Simulation summary

- Mo1 O4 Zn1 in P-1: r²SCAN high-frequency dielectric constant 3.55, ε0 − ε∞ 4.97, refractive index 1.88, optical anisotropy Δn 0.063, below-bandgap Fresnel reflectance 0.094, electronic polarizability 9.45 Å³ per formula unit
- BaWO4 in I41/amd: r²SCAN ω_max 957 1/cm, mean phonon frequency 335 1/cm, equivalent Debye temperature for the first phonon frequency moment 642 K, maximum phonon gap 438 1/cm, zero-point vibrational energy (ZPVE) 62.2 meV per atom, specific heat cv at 298 K 0.302 kJ/(kg K)